First-principles data

formula & symmetry & case & functional & remark & result \\
\hline
trigonal V₂N (divanadium nitride) & P3̄1m, no. 162 & vacancy-mediated Sb diffusion, substitutional on the V site, paired with a V vacancy, chemical potentials limited by the elemental phases or spontaneous vacancy formation, competing compounds neglected & RPBE on r²SCAN geometries & the same calculation in r2SCAN missed its lab check; diffusion in real samples may be far faster & V-rich activation energy for diffusion via equilibrium vacancies 4.42 eV; N-rich activation energy for diffusion via equilibrium vacancies 3.15 eV \\
tetragonal Ti₂CN & I4₁/amd, no. 141 & vacancy-mediated Ni diffusion, atomically ordered alloy, impurity substituting for titanium and paired with a vacant titanium site & optB86b-vdW on r²SCAN geometries & the same calculation in r2SCAN missed its lab check; diffusion in real samples may be far faster & diffusion activation energy at the equilibrium vacancy concentration, bulk Ti reference 8.99 eV \\
orthorhombic TiSi (titanium monosilicide) & Pnma, no. 62 & vacancy-mediated Re diffusion, on the Ti site, paired with a V_Ti, axes b < c < a, rich limits from the pure elements or spontaneous vacancy formation, competing phases ignored & DFT-r2SCAN & this method missed its lab check; diffusion in real samples may be far faster & Ti-rich activation energy for diffusion via equilibrium vacancies 6.52 eV; Si-rich activation energy for diffusion via equilibrium vacancies 4.91 eV \\
trigonal Nb₂N (diniobium nitride) & P3̄1m, no. 162 & vacancy-mediated Pd diffusion, Nb sublattice, paired with V_Nb, rich limits at the elemental references or the onset of spontaneous vacancy formation, other compounds not considered & DFT-r2SCAN & this method missed its lab check; diffusion in real samples may be far faster & Nb-rich activation energy for diffusion via equilibrium vacancies 5.81 eV; N-rich activation energy for diffusion via equilibrium vacancies 4.24 eV \\
cubic HfN (hafnium nitride) & Fm3̄m, no. 225 & vacancy-mediated Sc diffusion, Hf sublattice, paired with V_Hf, rich limits at the elemental references or the onset of spontaneous vacancy formation, other compounds not considered & optB86b-vdW on r²SCAN geometries & the same calculation in r2SCAN missed its lab check; diffusion in real samples may be far faster & Hf-rich activation energy for diffusion via equilibrium vacancies 6.36 eV; N-rich activation energy for diffusion via equilibrium vacancies 4.70 eV \\
Zr & P63/mmc & Bi migration by the vacancy mechanism, on Zr's site, paired with a vacancy of Zr & PBEsol on r²SCAN geometries & the same calculation in r2SCAN missed its lab check on differences between solutes & diffusion activation energy at the equilibrium vacancy concentration 2.69 eV; E_a for diffusion at constant c_v 0.51 eV \\
orthorhombic MoN (molybdenum mononitride) & Pnma, no. 62 & vacancy-mediated Y diffusion, on the Mo site, paired with a V_Mo, axes b < c < a, rich limits from the pure elements or spontaneous vacancy formation, competing phases ignored & PBEsol on r²SCAN geometries & the same calculation in r2SCAN missed its lab check; the perfect host can distort, which makes this less sure; a structure wasn't relaxed in its final electronic state; diffusion in real samples may be far faster & Mo-rich activation energy for diffusion via equilibrium vacancies 3.82 eV; N-rich activation energy for diffusion via equilibrium vacancies 2.75 eV \\
hexagonal VN (vanadium nitride) & P6̄m2, no. 187 & vacancy-mediated La diffusion, substitutional on the V site, paired with a V vacancy, chemical potentials limited by the elemental phases or spontaneous vacancy formation, competing compounds neglected & RPBE on r²SCAN geometries & the same calculation in r2SCAN missed its lab check; a structure wasn't relaxed in its final electronic state; diffusion in real samples may be far faster & V-rich activation energy for diffusion via equilibrium vacancies 5.20 eV; N-rich activation energy for diffusion via equilibrium vacancies 3.25 eV \\
cubic HfC (hafnium carbide) & Fm3̄m, no. 225 & vacancy-mediated Pd diffusion, C sublattice, paired with V_C, rich limits at the elemental references or the onset of spontaneous vacancy formation, other compounds not considered & optB86b-vdW on r²SCAN geometries & the same calculation in r2SCAN missed its lab check; diffusion in real samples may be far faster & Hf-rich activation energy for diffusion via equilibrium vacancies 3.44 eV; C-rich activation energy for diffusion via equilibrium vacancies 4.86 eV \\
Os & P63/mmc & Re migration by the vacancy mechanism, on Os's site, paired with a vacancy of Os & optB86b-vdW on r²SCAN geometries & the same calculation in r2SCAN missed its lab check on differences between solutes & diffusion activation energy at the equilibrium vacancy concentration 6.44 eV; E_a for diffusion at constant c_v 3.13 eV \\
cubic OsAl & Pm3̄m, no. 221 & vacancy-mediated Hf diffusion, Al sublattice, paired with V_Al, rich limits at the elemental references or the onset of spontaneous vacancy formation, other compounds not considered & DFT-r2SCAN & this method missed its lab check; diffusion in real samples may be far faster & Os-rich activation energy for diffusion via equilibrium vacancies 6.53 eV; Al-rich activation energy for diffusion via equilibrium vacancies 7.41 eV \\
trigonal Ta₂N (ditantalum nitride) & P3̄1m, no. 162 & vacancy-mediated Hf diffusion, Ta sublattice, paired with V_Ta, rich limits at the elemental references or the onset of spontaneous vacancy formation, other compounds not considered & RPBE on r²SCAN geometries & the same calculation in r2SCAN missed its lab check; diffusion in real samples may be far faster & Ta-rich activation energy for diffusion via equilibrium vacancies 5.70 eV; N-rich activation energy for diffusion via equilibrium vacancies 4.53 eV \\
hexagonal MoP (molybdenum phosphide) & P6̄m2, no. 187 & vacancy-mediated Fe diffusion, P sublattice, paired with V_P, rich limits at the elemental references or the onset of spontaneous vacancy formation, other compounds not considered & RPBE on r²SCAN geometries & the same calculation in r2SCAN missed its lab check; an upper bound; diffusion in real samples may be far faster & Mo-rich activation energy for diffusion via equilibrium vacancies 3.25 eV; P-rich activation energy for diffusion via equilibrium vacancies 4.51 eV \\
cubic RuTi & Pm3̄m, no. 221 & vacancy-mediated Ga diffusion, Ti sublattice, paired with V_Ti, rich limits at the elemental references or the onset of spontaneous vacancy formation, other compounds not considered & RPBE on r²SCAN geometries & the same calculation in r2SCAN missed its lab check; an upper bound; diffusion in real samples may be far faster & Ru-rich activation energy for diffusion via equilibrium vacancies 4.53 eV; Ti-rich activation energy for diffusion via equilibrium vacancies 6.01 eV \\
cubic RhAl (rhodium aluminide) & Pm3̄m, no. 221 & vacancy-mediated Nb diffusion, Al sublattice, paired with V_Al, rich limits at the elemental references or the onset of spontaneous vacancy formation, other compounds not considered & PBEsol on r²SCAN geometries & the same calculation in r2SCAN missed its lab check; diffusion in real samples may be far faster & Rh-rich activation energy for diffusion via equilibrium vacancies 2.86 eV; Al-rich activation energy for diffusion via equilibrium vacancies 4.79 eV \\
Mo & Im-3m & K migration by the vacancy mechanism, on Mo's site, paired with a vacancy of Mo & DFT-r2SCAN & this method missed its lab check on differences between solutes & diffusion activation energy at the equilibrium vacancy concentration 3.91 eV; E_a for diffusion at constant c_v 0.80 eV \\